Simulation summary

low-density a-InGaZnO4 (ρ = 5.24 g/cm³), O vacancy (charge +1; the missing O was bonded to 2 Ga and 1 Zn; nearest metals Ga at 1.8 Å, Ga at 1.8 Å, Zn at 2.1 Å, Zn at 2.9 Å and Zn at 3.6 Å) by HSE06 on r2SCAN geometries (remark: not checked against measurements; a learned potential made the glass; the structure isn't a minimum in HSE06; this form is never the stable one in HSE06) → overall ESR hyperfine broadening from In, Ga and H nuclei (standard deviation σ) 104.3 mT, square root of the second central moment of the full EPR spectrum due to In, Ga and H hyperfine interactions without the nucleus contributing most 9.5 mT, spin delocalization (participation ratio, fraction of the ~170-atom cell) 0.029